DFT results

At the PBEsol level, a neutral S vacancy (site 2 of 4) in CaB2S4 [Cc] (42-atom cell, from the pure elements) shows a defect formation enthalpy ΔH_f of 3.16 eV. According to LDA, a neutral Se vacancy (site 1 of 3) in TiSn3S5Se3 [P1] (24-atom cell, from the pure elements) (remark: doubtful: it includes the strain energy of another functional's geometry) has a defect formation enthalpy ΔH_f of 0.94 eV. At the SevenNet-0 (machine-learned potential) level, a neutral missing S atom (next to 3 Cu and 1 In) in rhombohedral CuInS2 (copper indium disulfide) [R3m, No. 160] (28-atom cell, chemical potentials of the pure elements) shows a defect formation enthalpy ΔH_f of 0.96 eV. According to SevenNet-l3i5 (machine-learned potential), a neutral missing Bi atom (site 1 of 2) in rhombohedral KBi2SbO6 [R3, No. 146] (40-atom cell, chemical potentials of the pure elements) has a defect formation enthalpy ΔH_f of 4.82 eV. At the HSE06 level, a neutral missing Ca atom in tetragonal ordered Sr1.5Ca0.5Zn [P4/mmm, No. 123] (24-atom cell, chemical potentials of the pure elements) (remark: doubtful: it includes the strain energy of another functional's geometry) shows a defect formation enthalpy ΔH_f of 0.90 eV. According to PBEsol, a neutral Al-on-Mg antisite (next to 1 Al, 3 Mg and 12 Zn) in monoclinic Mg3Zn8Al [Cm, No. 8] (36-atom cell, chemical potentials of the pure elements) has a defect formation enthalpy ΔH_f of 0.67 eV. At the SOGGA level, neutral H at an interstitial site in monoclinic Ir2Ga [P2/m, No. 10] (gallium-rich, 24 atoms/cell) (remark: doubtful: it includes the strain energy of another functional's geometry) shows a defect formation enthalpy ΔH_f of 0.31 eV. According to SCAN, a neutral missing Cl atom (site 4 of 5) in rhombohedral Li4CuCl5 [R3m, No. 160] (40-atom cell, chemical potentials of the pure elements) (remark: doubtful: it includes the strain energy of another functional's geometry) has a defect formation enthalpy ΔH_f of 5.08 eV. According to PBEsol, a neutral missing Ir atom in rhombohedral La8Ir3Te4Se [R-3m, No. 166] (32-atom cell, chemical potentials of the pure elements) has a defect formation enthalpy ΔH_f of 1.55 eV. According to HSE06, a neutral missing Y atom in orthorhombic LaYAuSi3 [Fmmm, No. 69] (24-atom cell, chemical potentials of the pure elements) (remark: doubtful: it includes the strain energy of another functional's geometry) has a defect formation enthalpy ΔH_f of 3.98 eV. According to PET-MAD-S 1.6 (machine-learned potential), a neutral missing Cu atom (site 2 of 3) in tetragonal La2Cu4Zn3In [P-4m2, No. 115] (30-atom cell, chemical potentials of the pure elements) has a defect formation enthalpy ΔH_f of 0.52 eV. At the LDA level, a neutral missing Se atom (next to 2 Ti and 1 Zr) in monoclinic ordered Zr0.5Ti0.5Se2 [C2/m, No. 12] (36-atom cell, chemical potentials of the pure elements) (remark: doubtful: it includes the strain energy of another functional's geometry) shows a defect formation enthalpy ΔH_f of 1.82 eV. At the SCAN+rVV10 level, a neutral missing H atom (site 3 of 3) in tetragonal RbKCaH4 [I4mm, No. 107] (35-atom cell, chemical potentials of the pure elements) (remark: doubtful: it includes the strain energy of another functional's geometry) shows a defect formation enthalpy ΔH_f of 1.37 eV. According to PBEsol, a neutral Fe-on-Co antisite in tetragonal Fe3RhCo2 [P4/mmm, No. 123] (24-atom cell, chemical potentials of the pure elements) has a defect formation enthalpy ΔH_f of -0.05 eV. According to vdW-DF, a neutral Y-on-La antisite in La6YSe8 [I4/mmm] (30-atom cell, from the pure elements) (remark: doubtful: it includes the strain energy of another functional's geometry) has a defect formation enthalpy ΔH_f of 0.20 eV. At the PBEsol level, a neutral missing Al atom in monoclinic Nb2Mo4IrAl [Pm, No. 6] (32-atom cell, chemical potentials of the pure elements) shows a defect formation enthalpy ΔH_f of 3.79 eV.